Calculated properties

Formula & Space group & Method & net spin moment [μB per atom] \\
\hline
BiMoO$_4$ & #33 & r2SCAN+U & 0.00 \\
Rb3LuNb2O8 & P-3m1 & DFT (r2SCAN) & 0.00 \\